Within DFT (r2SCAN), an O atom (bonded to 2 In and 1 Ga; 3.41 Å from the defect) at interstitial H (charge -1; as a hydroxyl; nearest metals Ga at 2.3 Å, In at 2.5 Å, In at 2.8 Å, In at 3.1 Å and In at 3.4 Å) in a-In-Ga-O (cation ratio In:Ga = 1:1) (remark: such values missed their lab check; a learned potential made the glass; metals trap two of the electrons, and in HSE06 such forms are almost never as stable as charge +1; includes a lasting rearrangement of the glass) is found to have a ¹⁷O quadrupole coupling C_Q (eQV_zz/h) of 4.66 MHz and a quadrupolar asymmetry parameter η_Q of 0.71.